Computed values

[r2SCAN meta-GGA] cubic Ca3AsCl3 in Pm-3m: ΔEf = -2.32 eV atom⁻¹
[derived from r2SCAN and from the RPA on formation and cohesion (on r2SCAN's orbitals)] orthorhombic Sc3GeSe2 in Immm: RPA correction to the DFT formation energy = 0.063 eV atom⁻¹
[r2SCAN meta-GGA] monoclinic Zr2CoGe2 in C2/m, (20-1) face: WF = 3.37 eV
[PBEsol+DMFT at 600 K with a fixed double counting] L11 NiCu in R-3m: magnetic-ion share of the DMFT DOS at the gap edge where that share is smaller (0 if gapless or if a wide band sets the gap) = 0.00 %
[r2SCAN+U] monoclinic Tl4Ni7(PO4)6 in Cm: ΔEf = -1.94 eV atom⁻¹
[r2SCAN meta-GGA] Fe7Ni5 in P4/mmm, (001) surface: specific surface energy = 2.43 J m⁻²
[r2SCAN meta-GGA] tetragonal Nb5Ge3H in I4/mcm, spin-unpolarized: ΔEf = -0.54 eV atom⁻¹
[PBEsol+DMFT at 600 K with a fixed double counting] Fe2GaAl in Pmmm: magnetic-ion share of the DMFT DOS at the gap edge where that share is smaller (0 if gapless or if a wide band sets the gap) = 0.00 %, mean long-time local moment on iron in dynamical mean-field theory = 1.54 Bohr magnetons